Simulation summary

Calculations on Ti_Hf in the TiN(001)/m-HfO2(010)/TiN(001) stack (10.6 Å from the electrode's outer plane at interface 1, in the monoclinic HfO2, at a site bonded to 7 O, 9.4×10¹³ per cm²) with r²SCAN (remark: one site in one model) yield a length of the shortest bond formed by the Ti atom, with O of 1.98 Å.